B1 MgO, Ga at the Mg position paired with B at the Mg position, charge +1, spin 1/2, about Cs symmetry, nucleus: Mg with 6 O at 2.04 to 2.12 Å and 1 B at 2.53 Å, 2.53 Å from the atom with the most spin by r²SCAN on HSE06 geometries (remark: this charge is never the stable one; the isotropic part lacks core polarization) -> isotropic part of the ²⁵Mg hyperfine tensor -4.04 MHz, anisotropic ²⁵Mg hyperfine coupling constant b (A∥ = a + 2b) -0.14 MHz